Computed values

GeHf<sub>3</sub>N<sub>8</sub>Si<sub>2</sub> [#6] was studied in PBEsol, where its average electron effective mass equals 0.48 m_e.

An ultrathin sheet of HSi [#164] (number of layers: 1) was studied in rev-vdW-DF2, where its cleaving energy equals 0.18 J m-2.

HfO<sub>8</sub>Zr<sub>3</sub> [#115] was studied in r²SCAN+D3(BJ)-ATM, where its mean clamped-ion dielectric constant equals 4.981.

Within PBEsol, the (010) surface of ZrWSi [Ima2] (12.5 Å film) is found to have a surface energy of 2.93 J m-2.

HfZr2N3 [P-3m1] was studied in PBE, where its formation enthalpy equals -1.76 eV atom⁻¹.

2H-I<sub>2</sub>Pb was studied in HSE06@PBE, where its computed minimum direct band gap equals 2.792 eV. Measurements on I2Pb (P-3m1) find a band gap of 2.32 eV (298 K, direct).

A slab model of the (11-20) surface of BaSi<sub>2</sub> (~10 Å thick, outermost Ba replaced by Sr) was studied in PBE, where its work function φ equals 3.69 eV.

Within HSE06@PBE, an ultrathin sheet of Br<sub>2</sub>Pb [#186] (number of layers: 1) is found to have a computed minimum direct band gap of 4.030 eV. When bulk Br2Pb (Pnma) is measured, the band gap is 4.23 eV (from exciton spectrum).